Calculated properties

When YBiO₄ (P2/c) is calculated with G₀W₀@r2SCAN (with r2SCAN's spin-orbit coupling added), the computed least direct gap by G0W0 with spin-orbit coupling is 2.34 eV and the computed excess of the least direct gap over the band gap by G0W0 with spin-orbit coupling is 0.06 eV.